Computed values

With DFT (PBEsol), we obtain for trigonal intermetallic CoNi$_{3}$Cu$_{2}$ [P$\bar{3}$m1] a theoretical energy gap of 0.00 eV. Calculations on monoclinic lead titanium oxide (PbTi$_{4}$O$_{9}$) [C2] with GW (G0W0 from HSE06) yield a theoretical energy gap of 5.16 eV. Calculations on BaP [P-6m2] with HSE06 hybrid DFT yield a theoretical energy gap of 1.21 eV. With LC-ωPBE, we obtain for stannite-type CuMn$_{2}$InSe$_{4}$ (uniaxial strain ∥ [110]: -0.5%) a theoretical energy gap of 6.44 eV. Calculations on InGa5P2Sb4 [P3m1] with SG4 yield a theoretical energy gap of 0.00 eV. With r2SCAN meta-GGA, we obtain for rhombohedral potassium yttrium indium chloride (KYIn$_{2}$Cl$_{6}$) [R3] (under +1.5% shear between [1$\bar{1}$00] and [0001]) a theoretical energy gap of 4.04 eV. Calculations on trigonal potassium molybdenum osmium oxide (KMoOsO$_{6}$) [P$\bar{3}$1m] with HSE06 hybrid DFT (remark: doubtful: a missing or small moment may come from starting with too little spin, or none) yield a theoretical energy gap of 0.00 eV. With DFT (PBEsol), we obtain for LaYMn2Al6 [Fm-3m] a theoretical energy gap of 0.00 eV. With mBEEF, we obtain for tetragonal Sn$_{3}$SeTe$_{2}$ [I4/mmm] (at 2 gigapascals) a theoretical energy gap of 0.00 eV. Calculations on monoclinic BaSeP$_{2}$O$_{8}$ [C2/m] (-4.5% (001) biaxial strain) with HSE06 hybrid DFT yield a theoretical energy gap of 3.97 eV. With PBEsol0, we obtain for orthorhombic scandium lithium hafnium selenide (ScLiHfSe$_{4}$) [Imma] a theoretical energy gap of 2.23 eV. Calculations on monoclinic ordered Zr$_{0.5}$Ti$_{1.5}$CoPb [Pm] with r2SCAN meta-GGA yield a theoretical energy gap of 0.00 eV.